Simulation summary

LAK on r2SCAN+rVV10 geometries run on chlorine-doped 2H-WS2 (P63/mmc) at a doping level of 5.7×10²⁰ atoms/cm³ (1.56% S-site substitution), bulk layered crystal, periodic neutral dopants, undoped r2SCAN+rVV10 lattice, site symmetry m, no SOC (remark: not checked against measurements; another form is close in energy, and other methods may prefer it) finished: share of the conduction band edge on Cl = 1.3 %, spin splitting of the conduction band edge (minority minus majority) = -0.003 eV